Simulation summary

Within HSE06 on r²SCAN geometries, InGaZnO4 (R3m) with W on 11.1% of the Zn sites (1.4×10²¹ cm⁻³) (crystal with Ga and Zn in separate layers, periodic array of neutral dopants, at the undoped r2SCAN lattice, site symmetry m, no spin-orbit coupling) (remark: not checked against measurements) is found to have a mean energy of the minority-spin W d level in the conduction band (above the valence band edge) of 6.16 eV, a bottom of the minority-spin W d level in the conduction band (above the valence band edge) of 5.58 eV, a top of the minority-spin W d level in the conduction band (above the valence band edge) of 6.63 eV, a degree of filling of the minority-spin tungsten d impurity level lying in the conduction band of 0.0 % and a share on W of the minority-spin W d level in the conduction band of 54 %.